Crystal & Space group & System & Method & Remark & Surface energy [J/m^2] \\
\hline
B8 BaO & - & (11$\bar{2}$0) surface, 15.0-Å-thick slab & r2SCAN+rVV10 & - & 0.9 \\
Ni$_{5}$Ta & Cmmm, #65 & (100) surface, 9.0-Å-thick slab & EAM (force field) & - & 2.0 \\
Zn$_{2}$Ir$_{3}$Y$_{3}$Mg & Amm2, #38 & (010) surface, 12.2-Å-thick slab & DFT (r2SCAN) & - & 1.5 \\
IrNi5 & P-62m & (10-10) surface, 7.5 Å film & DFT (r2SCAN) & doubtful: it includes the strain energy of another functional's geometry & 2.2 \\
SnRh$_{2}$Ba & P6$_{3}$/mmc, #194 & (10$\bar{1}$0) surface, 7.9-Å-thick slab & r2SCAN+SOC & doubtful: it includes the strain energy of another functional's geometry & 1.3 \\
RhPdBi4 & P4/mmm & (101) surface, 11.6 Å film & DFT-LDA & doubtful: it includes the strain energy of another functional's geometry & 0.8 \\
KCs$_{2}$I$_{3}$ & P$\bar{3}$m1, #164 & (11$\bar{2}$0) surface, 10.5-Å-thick slab & DFT-LDA & - & 0.3 \\
AlAg$_{2}$SrSe$_{4}$ & I222, #23 & (001) surface, 7.8-Å-thick slab & PET-OMAD-S (machine-learned potential) & - & 0.3 \\
RhPt2Bi4 & C2/m & (001) surface, 6.1 Å film & DFT (PBEsol) & - & 0.9 \\
tetragonal CaCl$_{2}$ & - & (101) surface, 13.9-Å-thick slab & r2SCAN+D3(BJ) & doubtful: the cells may differ in a second way, such as a distortion that only some of them made, so their differences needn't come from the stated change & 0.4 \\
PdMgSrBa & R3m, #160 & (11$\bar{2}$0) surface, 9.1-Å-thick slab & hybrid DFT (HSE06) & doubtful: it includes the strain energy of another functional's geometry & 0.4 \\
CaBa$_{5}$ & Amm2, #38 & (010) surface, 6.4-Å-thick slab & r2SCAN+SOC & doubtful: it includes the strain energy of another functional's geometry & 0.4 \\
Ni$_{2}$PdGe$_{2}$ & Pm, #6 & (010) surface, 9.2-Å-thick slab & DFT (r2SCAN) & - & 1.5 \\
AuCo$_{2}$Hf$_{2}$ & P4/mbm, #127 & (100) surface, 10.4-Å-thick slab & PET-OMat-S (machine-learned potential) & - & 1.8 \\
LuPO$_{4}$ & I4$_{1}$/a, #88 & (001) surface, 8.2-Å-thick slab & HISS & doubtful: it includes the strain energy of another functional's geometry & 0.8 \\
NiScGe & Pnma, #62 & (010) surface, 6.1-Å-thick slab & PET-OMat-S (machine-learned potential) & - & 1.6 \\
AlZnNi$_{4}$Hf$_{2}$ & P$\bar{3}$m1, #164 & (10$\bar{1}$0) surface, 7.0-Å-thick slab & r2SCAN+rVV10 & - & 2.9 \\
PtAuAg2 & Pmm2 & (110) surface, 9.2 Å film & MACE-MPA-0 (machine-learned potential) & - & 0.9 \\
La$_{2}$NTe & P4/nmm, #129 & (100) surface, 9.4-Å-thick slab & WC & - & 0.8 \\
GaNi$_{2}$AgF$_{8}$ & Cmmm, #65 & (010) surface, 10.1-Å-thick slab & hybrid DFT (HSE06) & - & 0.3 \\
NiF$_{3}$ & R$\bar{3}$, #148 & (11$\bar{2}$0) surface, 4.8-Å-thick slab & HISS & doubtful: it includes the strain energy of another functional's geometry & 0.2 \\
FePt5Zn4 & P4/mmm & (110) surface, 7.9 Å film & DFT (r2SCAN) & - & 1.9 \\
Y4ZnAl & P4/mmm & (101) surface, 10.1 Å film & mBEEF & doubtful: it includes the strain energy of another functional's geometry & 1.3 \\
Cd$_{2}$BaCs$_{2}$O$_{4}$ & C2/m, #12 & (010) surface, 5.9-Å-thick slab & SevenNet-l3i5 (machine-learned potential) & - & 0.4 \\